Computed values

LaInO3 [P63/mmc] / DD-r2SCANH / calculated width of the largest electronic gap close to E_F: 4.566 eV / calculated highest occupied to lowest unoccupied eigenvalue gap: 4.566 eV